Simulation summary

InGaAl2Sb4 [R3m] by DFT (r2SCAN) => hole effective mass m_h* harmonically averaged over directions 0.112 mₑ